Calculated properties

- Pd2SnPbF12 (R-3m): r²SCAN (remark: doubtful: the cell and its end members may not have kept one structure) energy of mixing from PdPbF6 and PdSnF6 in the R-3m structure 0.037 meV/atom